First-principles data

Formula & Space group & Case & Theory & Result \\
\hline
BaPbTi$_2$O$_6$ & Imm2 & -1% (001) biaxial strain & DFT-PBE & maximum first-shell Ti–neighbour separation r$_{max}$ 1.995 angstrom; strain component in the direction normal to (001) 0.635 % \\
ordered Hf$_{0.75}$Ti$_{0.25}$Te$_2$ & P2/m & -0.75% (001) biaxial strain & PBE+D3(BJ) & maximum first-shell Ti–neighbour separation r$_{max}$ 2.784 angstrom; strain component in the direction normal to (001) 0.339 % \\
TiO2 & Pnma & - & DFT-PBEsol & maximum first-shell Ti–neighbour separation r$_{max}$ 1.979 angstrom \\
Hf$_2$TiSnS$_8$ & Cm & -3% (100) biaxial strain & PBE+D3(BJ) & maximum first-shell Ti–neighbour separation r$_{max}$ 2.492 angstrom; strain component in the direction normal to (100) 1.492 % \\
SrMnTiSe$_4$ & Imma & +3% (001) biaxial strain & DFT-PBEsol & maximum first-shell Ti–neighbour separation r$_{max}$ 2.674 angstrom; strain component in the direction normal to (001) -3.003 % \\
TiNbGe$_4$ & F222 & P = 5 GPa & DFT-r2SCAN & maximum first-shell Ti–neighbour separation r$_{max}$ 2.911 angstrom; ΔV/V -3.408 % \\
TiTa$_2$Nb$_2$N$_5$ & C2/m & +2% (010) biaxial strain & DFT-PBEsol & maximum first-shell Ti–neighbour separation r$_{max}$ 2.277 angstrom; strain component in the direction normal to (010) -0.829 % \\
ordered Zr$_{0.5}$Ti$_{0.5}$Si & P2$_1$/m & -0.5% (100) biaxial strain & DFT-PBE & maximum first-shell Ti–neighbour separation r$_{max}$ 2.868 angstrom; strain component in the direction normal to (100) 0.263 % \\
HfTi$_2$V$_3$N$_6$ & C2/m & under uniaxial strain of +1% in the [001] direction & DFT-r2SCAN & maximum first-shell Ti–neighbour separation r$_{max}$ 2.181 angstrom; avg. transverse strain ε$_T$ -0.182 % \\
ordered PbHf$_{0.5}$Ti$_{0.5}$S$_3$ & Pmm2 & - & DFT-PBE & maximum first-shell Ti–neighbour separation r$_{max}$ 2.487 angstrom \\
BaTiO3 & Amm2 & -1.6% biaxial strain in the (001) plane & DFT-PBEsol & maximum first-shell Ti–neighbour separation r$_{max}$ 2.152 angstrom; strain component in the direction normal to (001) 0.896 % \\
ordered Hf$_{0.25}$Ti$_{0.75}$O$_2$ & Cmmm & under uniaxial strain of -0.75% in the [010] direction & DFT-PBEsol & maximum first-shell Ti–neighbour separation r$_{max}$ 1.996 angstrom \\
TiVO$_4$ & Pmmm & -0.5% (001) biaxial strain & DFT-PBE & maximum first-shell Ti–neighbour separation r$_{max}$ 2.010 angstrom; strain component in the direction normal to (001) 0.182 % \\
Ti4FeS8 & C2/m & at 10 GPa & DFT-r2SCAN & maximum first-shell Ti–neighbour separation r$_{max}$ 2.417 angstrom; ΔV/V -9.430 % \\
ordered BaZr$_{0.5}$Ti$_{0.5}$O$_3$ & Pmm2 & -1% (001) biaxial strain & DFT-PBEsol & maximum first-shell Ti–neighbour separation r$_{max}$ 2.038 angstrom; strain component in the direction normal to (001) 0.803 % \\
TiVWGe$_6$ & P2 & under uniaxial strain of -2.4% in the [010] direction & DFT-PBE & maximum first-shell Ti–neighbour separation r$_{max}$ 2.874 angstrom; avg. transverse strain ε$_T$ 0.528 % \\
Ti$_3$SiSe$_8$ & C2/m & -2.4% (100) biaxial strain & DFT-PBEsol & maximum first-shell Ti–neighbour separation r$_{max}$ 2.547 angstrom; strain component in the direction normal to (100) 2.357 % \\
TiGeO4 & Cmmm & +1% biaxial strain in the (100) plane & DFT-PBE & maximum first-shell Ti–neighbour separation r$_{max}$ 2.036 angstrom; strain component in the direction normal to (100) -0.396 % \\
Ba$_2$TiOF$_6$ & Cc & under uniaxial strain of +1.5% in the [010] direction & DFT-PBEsol & maximum first-shell Ti–neighbour separation r$_{max}$ 2.041 angstrom; avg. transverse strain ε$_T$ -0.499 % \\
HfTi$_2$NiSi$_4$ & Pm & -1% (010) biaxial strain & DFT-PBEsol & maximum first-shell Ti–neighbour separation r$_{max}$ 2.955 angstrom; strain component in the direction normal to (010) 0.979 % \\
La3TiAl2O9 & Cmmm & +0.8% biaxial strain in the (001) plane & DFT-r2SCAN & maximum first-shell Ti–neighbour separation r$_{max}$ 2.007 angstrom; strain component in the direction normal to (001) -0.717 % \\
TiNbGe2 & Amm2 & -0.75% biaxial strain in the (100) plane & DFT-PBEsol & maximum first-shell Ti–neighbour separation r$_{max}$ 3.037 angstrom; strain component in the direction normal to (100) 0.539 % \\
WTiSi$_2$ & Pmm2 & -1% (001) biaxial strain & DFT-r2SCAN & maximum first-shell Ti–neighbour separation r$_{max}$ 3.036 angstrom; strain component in the direction normal to (001) 1.049 % \\
Ti$_3$W$_9$Al$_4$ & C2 & +0.8% (001) biaxial strain & DFT-PBE & maximum first-shell Ti–neighbour separation r$_{max}$ 3.175 angstrom; strain component in the direction normal to (001) -0.425 % \\